DFT results

compound, symmetry, theory, result
NaLiClI, "P4/mmm, no. 123", PBEsol, average volume per atom 24.7 A^3/atom
Ni3CuAl2, "P-6m2, no. 187", AM05, E_form -0.41 eV atom⁻¹